GaAs (F-43m) with Sb on 1.56% of the As sites (3.4×10²⁰ cm⁻³), periodic array of neutral dopants, at the undoped r2SCAN lattice, no spin-orbit coupling / LAK on r2SCAN geometries (remark: not checked against measurements) / number of free carriers per dopant in the host's bands: 0.00
homogeneous gas reaction In(CH$_3$)$_3$ + O → In(CH$_2$)(CH$_3$)$_2$ + OH (abstraction by O) / PBE0-D3(BJ)//ωB97X-D3(BJ) (remark: the same calculation in ωB97M-V missed its lab check on activation energies; the saddle lies below the separated products) / activation enthalpy at 298 K (from separated reactants, triplet path): -64.9 kJ/mol